Simulation summary

rhombohedral LaBiMgO3(TeO3) [R3]
functional: r²SCAN
crystallographic density Dx: 6.36 g/cc
cohesive energy of the solid: 4.84 eV/atom

orthorhombic YRhSi2 [Immm]
functional: r²SCAN
crystallographic density Dx: 5.87 g/cc
signed distance to the hull of all other phases (positive above): 46 meV/atom
cohesive energy of the solid: 5.70 eV/atom
electronic DOS g(EF): 0.28 per eV per atom

TlAsTe2 [P21]
functional: r²SCAN
crystallographic density Dx: 6.60 g/cc
signed distance to the hull of all other phases (positive above): 25 meV/atom
cohesive energy of the solid: 2.50 eV/atom

Na2TlGe3Cl9 [P3c1]
functional: r²SCAN
crystallographic density Dx: 3.05 g/cc
signed distance to the hull of all other phases (positive above): 32 meV/atom
cohesive energy of the solid: 3.08 eV/atom

tetragonal Zr4RuRh [I422]
functional: r²SCAN
crystallographic density Dx: 7.81 g/cc
signed distance to the hull of all other phases (positive above): 47 meV/atom
cohesive energy of the solid: 6.24 eV/atom
electronic DOS g(EF): 0.89 per eV per atom

tetragonal NbV2Sn [P4_2/mmc]
functional: r2SCAN+rVV10
crystallographic density Dx: 7.81 g/cc
cohesive energy of the solid: 5.16 eV/atom
electronic DOS g(EF): 0.787 per eV per atom

monoclinic PdNb2Se5 [C2/m]
functional: r2SCAN+rVV10
crystallographic density Dx: 6.74 g/cc
signed distance to the hull of all other phases (positive above): 4 meV/atom
cohesive energy of the solid: 4.80 eV/atom
electronic DOS g(EF): 0.30 per eV per atom

bixbyite Ga2O3
functional: r²SCAN
crystallographic density Dx: 6.26 g/cc
cohesive energy of the solid: 4.89 eV/atom
observed: Ga2O3 (α, R-3c): density = 6.46 g/cm³; Ga2O3 (β, monoclinic, C2/m): cohesive energy = 4.9031 eV per atom (0 K)

monoclinic NiP2
functional: r²SCAN
crystallographic density Dx: 4.55 g/cc
signed distance to the hull of all other phases (positive above): 20 meV/atom
cohesive energy of the solid: 4.22 eV/atom
observed: density = 4.576 g/cm³ (x-ray)

rhombohedral KTa(BO3)2 [R-3]
functional: r²SCAN
crystallographic density Dx: 4.48 g/cc
signed distance to the hull of all other phases (positive above): 13 meV/atom
cohesive energy of the solid: 6.59 eV/atom

rhombohedral Ru2RhB4 [R-3m]
functional: r²SCAN
crystallographic density Dx: 8.56 g/cc
cohesive energy of the solid: 6.43 eV/atom
electronic DOS g(EF): 0.249 per eV per atom

post-perovskite CaIrO3
functional: r²SCAN
crystallographic density Dx: 8.24 g/cc
cohesive energy of the solid: 5.45 eV/atom
electronic DOS g(EF): 0.238 per eV per atom

orthorhombic SiIBr [Pnma]
functional: r2SCAN+D4
crystallographic density Dx: 3.73 g/cc
signed distance to the hull of all other phases (positive above): 37 meV/atom

triclinic Cs2BiReO6 [P-1]
functional: r²SCAN
crystallographic density Dx: 5.50 g/cc
signed distance to the hull of all other phases (positive above): 36 meV/atom
cohesive energy of the solid: 4.62 eV/atom

tetragonal CaLaAgCd [P4mm]
functional: r²SCAN
crystallographic density Dx: 5.98 g/cc
signed distance to the hull of all other phases (positive above): 38 meV/atom
cohesive energy of the solid: 2.81 eV/atom
electronic DOS g(EF): 0.72 per eV per atom

rhombohedral ScTaC2 [R-3m]
functional: r²SCAN
crystallographic density Dx: 8.87 g/cc
cohesive energy of the solid: 7.63 eV/atom
electronic DOS g(EF): 0.12 per eV per atom

tetragonal CaLaAlO4 [I4mm]
functional: r²SCAN
crystallographic density Dx: 5.30 g/cc
signed distance to the hull of all other phases (positive above): 29 meV/atom
cohesive energy of the solid: 6.47 eV/atom

ThIrP [P63/mmc]
functional: r²SCAN
crystallographic density Dx: 12.62 g/cc
cohesive energy of the solid: 6.87 eV/atom
electronic DOS g(EF): 0.437 per eV per atom

cubic Ti3PdO [Pm-3m]
functional: r²SCAN
crystallographic density Dx: 6.49 g/cc
signed distance to the hull of all other phases (positive above): 39 meV/atom
cohesive energy of the solid: 5.59 eV/atom
electronic DOS g(EF): 0.75 per eV per atom

orthorhombic KBaGeP2 [Fmmm]
functional: r²SCAN
crystallographic density Dx: 3.35 g/cc
signed distance to the hull of all other phases (positive above): 13 meV/atom
cohesive energy of the solid: 3.47 eV/atom

trigonal As2Te3 [P-3m1]
functional: rev-vdW-DF2
crystallographic density Dx: 6.14 g/cc
observed: As2Te3 (monoclinic, C2/m): density = 6.25 g/cm³

Na2SrCdSb2 [Pmc21]
functional: r²SCAN
crystallographic density Dx: 4.58 g/cc
signed distance to the hull of all other phases (positive above): -32 meV/atom
cohesive energy of the solid: 2.46 eV/atom

monoclinic Ba2ThPoO6 [P2_1/c]
functional: r²SCAN
crystallographic density Dx: 7.65 g/cc
signed distance to the hull of all other phases (positive above): 10 meV/atom
cohesive energy of the solid: 5.71 eV/atom

orthorhombic NaGaI2 [Cmcm]
functional: r2SCAN+rVV10
crystallographic density Dx: 4.43 g/cc
signed distance to the hull of all other phases (positive above): 76 meV/atom
cohesive energy of the solid: 2.63 eV/atom

cation-ordered rock-salt Li3NbO4
functional: r2SCAN+rVV10
crystallographic density Dx: 4.03 g/cc
signed distance to the hull of all other phases (positive above): -39 meV/atom
cohesive energy of the solid: 5.54 eV/atom

maleevite (BaSi2B2O8)
functional: r²SCAN
crystallographic density Dx: 3.75 g/cc
signed distance to the hull of all other phases (positive above): -14 meV/atom
cohesive energy of the solid: 6.57 eV/atom

RbHgCrO4 [C2/m]
functional: r2SCAN+rVV10
crystallographic density Dx: 5.60 g/cc
signed distance to the hull of all other phases (positive above): 6 meV/atom
cohesive energy of the solid: 4.10 eV/atom

tetragonal SrCaSi [P4/nmm]
functional: r²SCAN
crystallographic density Dx: 2.56 g/cc
signed distance to the hull of all other phases (positive above): 60 meV/atom
cohesive energy of the solid: 3.34 eV/atom

rhombohedral Y2ZnN2S [R3m]
functional: r²SCAN
crystallographic density Dx: 5.22 g/cc
signed distance to the hull of all other phases (positive above): 173 meV/atom
cohesive energy of the solid: 5.17 eV/atom

As2Kr [P63/mmc]
functional: r2SCAN+D4
crystallographic density Dx: 4.08 g/cc
signed distance to the hull of all other phases (positive above): 36 meV/atom

trigonal In3Bi2 [P-3m1]
functional: rev-vdW-DF2
crystallographic density Dx: 7.73 g/cc
electronic DOS g(EF): 0.41 per eV per atom

rhombohedral RbNbO3 [R3m]
functional: PBEsol
crystallographic density Dx: 5.60 g/cc